Computed values

Calculations on Zr<sub>2</sub>Ru<sub>5</sub>InSi<sub>2</sub> (P4/mbm) with r²SCAN yield an electrons per atom (filled shells, In 5p) of 2.2, a band centre from the Fermi level (filled shells, In 5p) of -3.04 eV, an electrons per atom (filled shells, Si 3p) of 2.6 and a band centre from the Fermi level (filled shells, Si 3p) of -4.43 eV.
With r²SCAN, we obtain for Sc<sub>3</sub>FeGa<sub>5</sub> (Amm2) a nearest neighbours (Fe–Ga) of 2.48 Å, a nearest neighbours (Ga–Ga) of 2.59 Å and a nearest neighbours (Sc–Ga) of 2.78 Å.
With r²SCAN+rVV10, we obtain for RbTlSe<sub>5</sub> (Cm) a field gradient Vzz (Rb) of -2.50 ×10²¹ V/m², a field gradient's asymmetry (Rb) of 0.32, a quadrupole coupling size (Rb) of 8.08 MHz, a highest NQR line (Rb) of 4.11 MHz, a field gradient Vzz (Tl) of -9.13 ×10²¹ V/m² and a field gradient's asymmetry (Tl) of 0.57.
With r²SCAN, we obtain for Sc<sub>4</sub>Pt<sub>2</sub>CuZn (R-3m) (remark: metallic, and in good metals electrons carry most of the heat) a bulk over shear modulus of 2.60, a longitudinal sound speed of 4.70 km/s, a transverse sound speed of 2.37 km/s, a mean sound speed of 2.66 km/s, a Debye temperature of 304 K and a minimum lattice thermal conductivity of 0.78 W/(m K).
With r²SCAN, we obtain for Ba<sub>2</sub>AuGa<sub>7</sub> (P-4m2) a bulk modulus of 56 GPa.
With r²SCAN+U, we obtain for In<sub>2</sub>GaCrO<sub>6</sub> (R3) a site moments (Cr) of 2.45 μB.
With r²SCAN, we obtain for Ca<sub>2</sub>TiRh<sub>4</sub>As<sub>3</sub> (P-4m2) a quadrupole coupling size (Ti) of 4.27 MHz and a highest NQR line (Ti) of 0.915 MHz.
Calculations on C<sub>15</sub>H<sub>6</sub>F<sub>4</sub>Hg<sub>2</sub>N<sub>2</sub>O (P2<sub>1</sub>) with r²SCAN+rVV10 yield a mean Bader basin volume (Hg) of 25.0 Å³, a mean Bader basin volume (C) of 10.0 Å³, a mean Bader basin volume (O) of 19.1 Å³, a mean Bader basin volume (N) of 20.5 Å³, a mean Bader basin volume (H) of 6.6 Å³ and a mean Bader basin volume (F) of 15.3 Å³.